{"formula": "hexagonal FePtNi2", "sg": "P-6m2", "xc": "SevenNet-l3i5 (machine-learned potential)", "frequency of the lowest Γ-point optical mode (negative values denote imaginary frequencies) [cm⁻¹]": 74.29}
{"formula": "LiInF4", "sg": "Pbcn", "case": "(010) surface, 11.7 Å film", "xc": "PBEsol+D3", "calculated electronic band gap [eV]": 3.07}